First-principles data

Li2MgPbSe3S [P1] / PBEsol / bulk elastic modulus: 32 GPa
In5As4Sb [Imm2] / PET-OMAD-S (machine-learned potential) / bulk elastic modulus: 50 GPa
RbKTl2Br4 [P2/m] / PET-MAD-S 1.6 (machine-learned potential) / bulk elastic modulus: 16 GPa
B3P2Sb [P3m1] / PET-OMAD-S (machine-learned potential) / bulk elastic modulus: 137 GPa
ScLu2AlO6 [C2/m] / PBEsol / bulk elastic modulus: 184 GPa
NaCaSeCl [R3m] / PET-OMat-S (machine-learned potential) / bulk elastic modulus: 25 GPa
ordered ZrTe0.25Se1.75 [P3m1] / rVV10 / bulk elastic modulus: 33 GPa
ZrTi4HfN6 [P3m1] / PET-OMAD-S (machine-learned potential) / bulk elastic modulus: 254 GPa
AgAl3As2Se2 [P-4m2] / PBEsol / bulk elastic modulus: 66 GPa
MgHf3N4 [Pm-3m] / PBEsol / bulk elastic modulus: 259 GPa
Y3Ni2CuAl3 [P-62m] / PBEsol / bulk elastic modulus: 98 GPa
ordered Hg0.5Zn0.5Se0.75Te0.25 [R3m] / Stillinger-Weber (force field) / bulk elastic modulus: 60 GPa